- TaZr$_{2}$Mg in Cmmm, No. 65: r2SCAN (remark: elastically unstable) 44 component of the elastic stiffness tensor in Voigt notation -16.8 GPa, 55 component of the elastic stiffness tensor in Voigt notation 56.1 GPa, 66 component of the elastic stiffness tensor in Voigt notation 56.1 GPa
- TeSe2 in C2/m: r²SCAN+rVV10 44 component of the elastic stiffness tensor in Voigt notation 19.6 GPa, 55 component of the elastic stiffness tensor in Voigt notation 7.1 GPa, 66 component of the elastic stiffness tensor in Voigt notation 6.2 GPa, 15 component of the elastic stiffness tensor in Voigt notation 2.7 GPa, 25 component of the elastic stiffness tensor in Voigt notation -7.4 GPa, 35 component of the elastic stiffness tensor in Voigt notation -9.1 GPa